| Formula | Symmetry | Functional | Result | observed |
|---|---|---|---|---|
| CoFe2 | P-3m1, no. 164 | r2SCAN meta-GGA | density ρ 8.27 g/cm³; E_hull (compound itself excluded from the hull) 6 meV atom⁻¹; E_coh per atom 4.84 eV atom⁻¹; electronic DOS g(EF) 0.39 per eV per atom | - |
| OsNiSi | P-62m, no. 189 | r2SCAN meta-GGA | density ρ 12.40 g/cm³; E_hull (compound itself excluded from the hull) 217 meV atom⁻¹; E_coh per atom 5.99 eV atom⁻¹; electronic DOS g(EF) 0.75 per eV per atom | - |
| Ti5Te4 | I4/m, no. 87 | r2SCAN meta-GGA | density ρ 6.38 g/cm³ | - |
| CoGdGe | Pnma, no. 62 | r2SCAN meta-GGA | density ρ 8.88 g/cm³; E_hull (compound itself excluded from the hull) 42 meV atom⁻¹; E_coh per atom 4.78 eV atom⁻¹; electronic DOS g(EF) 0.71 per eV per atom | - |
| Zr2CsN3 | I4/mmm, no. 139 | DFT (PBE) | density ρ 5.93 g/cm³; E_hull (compound itself excluded from the hull) 44 meV atom⁻¹; E_coh per atom 5.98 eV atom⁻¹ | - |
| AlMnLiF6 | R3, no. 146 | DFT (PBE) | density ρ 3.23 g/cm³; E_hull (compound itself excluded from the hull) 45 meV atom⁻¹; E_coh per atom 4.73 eV atom⁻¹ | AlMnLiF6 (trigonal): density = 3.45 g/cm³ (X-ray density) |
| TcZr2Li | P4/mmm, no. 123 | r2SCAN meta-GGA | density ρ 6.32 g/cm³; E_coh per atom 4.90 eV atom⁻¹; electronic DOS g(EF) 0.793 per eV per atom | - |
| iron monosulfide | C2, no. 5 | r²SCAN+rVV10 | density ρ 3.98 g/cm³; E_hull (compound itself excluded from the hull) 63 meV atom⁻¹; E_coh per atom 4.47 eV atom⁻¹; electronic DOS g(EF) 0.24 per eV per atom | FeS (phase not stated): cohesive energy = 792 kJ/mol (heats of formation); FeS (α, P-62c): density = 4.74 g/cm³ |